Simulation summary

- CuC2NH2Br, Te substituting for Br in a sheet, 25% Te: MGGAC largest atomic spin magnetic moment 0.243 Bohr magnetons
- HP3-SiS2, Ge-for-Si substitution (GeSi), 1/16 substitution: HSE06 hybrid DFT substitutional energy 1.0 eV
- LaPtAs [P-6m2], (11-20) surface, 4.3 Å film: DFT (PBEsol) calculated bandgap energy 0.0 eV
- Ru7Nb6Ta [No. 2], W-for-Nb substitution (WNb) (8-fold site), 1/12 substitution: HSE06 hybrid DFT (remark: doubtful: the cell isn't fully relaxed) substitutional energy 1.4 eV
- Ni6Co3Mn [No. 11]: HSE06 hybrid DFT (remark: doubtful: the run may have ended in a false, metastable or unconverged electronic or spin state) total magnetic moment per atom 1.4 μB per atom
- hexagonal ZrO [P-62m]: r²SCAN+rVV10 density of states N(E) averaged over approximately EF ± 0.4 eV 0.051 states/eV per atom
- Hf8Ga2C3N3 [P-3m1], neutral N vacancy (site 2 of 2), 48-atom cell: BLYP density of states N(E) averaged over approximately EF ± 0.4 eV 0.310 states/eV per atom
- Hg8Zn4Se6TeS5 [Cm]: HSE06 hybrid DFT (remark: doubtful: it includes the strain energy of another functional's geometry) mixing enthalpy with respect to P3m1 Hg4Zn2Se3Te3 and P3m1 Hg4Zn2Se3S3 6.906 meV/atom
- GaSrP [No. 62], Te-for-P substitution (TeP), 1/8 substitution: r²SCAN-L (remark: doubtful: it includes the strain energy of another functional's geometry) substitutional energy 0.3 eV
- MgZn3SSe3 [Cm], (010) surface, 6.0 Å film: HSE06 hybrid DFT IP 6.6 eV
- SnPb4Se4Te(010) surface [No. 8], 6.5 Å thin film: HSE06 hybrid DFT surface energy σ 0.4 J/m^2
- ordered Cs1.5Rb0.5KBi [No. 156], neutral K vacancy defect (VK) (9-fold site), 32-site supercell, all Δμ = 0 relative to the elemental phases: DFT (PBEsol) E_f 1.2 eV
- ordered Zr0.75Hf0.25O2 [No. 25], neutral O vacancy defect (VO) (site 1 of 6), 24-atom supercell: DFT (PBEsol) maximum host-atom displacement 0.094 angstrom
- Cu7Zn2Ga2 [Imm2], (010) surface, 10.8 Å film: DFT (PBEsol) density of states N(E) averaged over approximately EF ± 0.2 eV 0.300 states/eV per atom
- Zn2PAt(110) surface [No. 122], 4.2 Å thin film: r2SCAN meta-GGA surface energy σ 0.4 J/m^2
- SnLiBr3 [No. 36], 2D form, layer count 1: rev-vdW-DF2 IP 6.6 eV